Calculated properties

LaTiPt2Cu (I-4m2) was studied in r2SCAN, where its N(E_F) with SOC equals 0.77 per eV per atom and its SOC-corrected cohesive energy equals 5.34 eV/atom.